Calculated properties

Task: estimate the GGA-PBEsol result for CSe2 [Pbcn] (at 2 GPa) (remark: doubtful: it includes the strain energy of another functional's geometry).
Answer: enthalpy relative to the P42/mnm phase -17.94 meV/atom

Task: estimate the DFT-LDA result for CTe<sub>2</sub> (carbon ditelluride) [Pa-3] (at 2 GPa) (remark: doubtful: it includes the strain energy of another functional's geometry).
Answer: enthalpy relative to the P42/mnm phase -14.25 meV/atom